When the (21-30) surface of wurtzite InSb (P63mc) (ending in InSb over InSb, from the bulk band edges) is calculated with r2SCAN+rVV10, the electron affinity is 4.5 eV. In experiments on InSb (cubic, F-43m), the electron affinity is 4.59 eV.

We ran DFT-r2SCAN on a CaIr3Si7(0001) slab (R-3c, rhombohedral) (Ca-terminated, with 3 Si beneath) and found that its work function is 3.5 eV.

When the W_i defect in 2H-tungsten(IV) sulfide is calculated with r2SCAN+rVV10 with HSE06 band edges, the transition level above valence band (0/-1) is 1.10 eV, the transition level below conduction band (0/-1) is 0.47 eV, the transition level above valence band (-1/-2) is 1.49 eV and the transition level below conduction band (-1/-2) is 0.09 eV.

We ran DFT-HSE06 on vanadium incorporated on the tungsten sublattice in tungsten(VI) oxytetrafluoride (I4, tetragonal) and found that its transition level above valence band (+1/0) is 1.45 eV, its transition level below conduction band (+1/0) is 4.83 eV, its transition level above valence band (0/-1) is 2.41 eV and its transition level below conduction band (0/-1) is 3.87 eV.